Calculated properties

According to r2SCAN+D3(BJ)-ATM, an Ag-for-Ir substitution (AgIr) (13-fold site) in tetragonal HfIr5Al4 [P4/mmm] (substitution level 1/20) has a D(E) averaged from about 0.4 eV below to about 0.4 eV above E_F of 0.205 states/eV per atom.
According to HISS, a (100)-oriented surface of tetragonal LaPdMnGe2 [I-4m2] (slab thickness = 8.5 Å) has a D(E) averaged from about 0.2 eV below to about 0.2 eV above E_F of 0.307 states/eV per atom, a spin polarisation near the Fermi level of 53.96 % and a maximum local spin moment of 4.272 μB.
At the HISS+SOC level, the (001) surface of WCr [Imma] (4.3 Å film) shows a D(E) averaged from about 0.2 eV below to about 0.2 eV above E_F of 0.536 states/eV per atom.
According to LAK, a Rh-for-Pt substitution (RhPt) (site 1 of 2) in monoclinic TiSnPt2S8 [P2/m] (substitution level 1/4) (remark: doubtful: it includes the strain energy of another functional's geometry) has an energy of substitution of 0.5 eV.
According to r2SCAN, a Sb-for-Sn substitution (SbSn) (next to 4 Ge) in trigonal Sn2Ge5Si [P3m1] (doped with 12.5% antimony) has a unit-cell parameter a of 4.169 angstrom, a c of 13.59 angstrom, an avg. dopant–NN distance (4 neighbors) of 2.665 angstrom and a volume change per atom of 0.605 %.
According to r2SCAN, a Hf-for-In substitution (HfIn) (site 1 of 5) in monoclinic In5AlAs2Sb4 [Pm] (substitution level 1/10) (remark: doubtful: the moment doesn't fit the electron count, so bands are partly filled on this k-mesh) has a theoretical widest DOS gap near the Fermi level E_F of 0.324 eV and a theoretical HOMO-LUMO gap of 0.000 eV.
At the r2SCAN level, orthorhombic Zr4CN [F222] shows a D(E) averaged from about 0.4 eV below to about 0.4 eV above E_F of 0.510 states/eV per atom.
At the r2SCAN+D3(BJ)-ATM level, tetragonal La2Pd2Ge [P4/mbm] shows a volume per atom of 23 Å3/atom.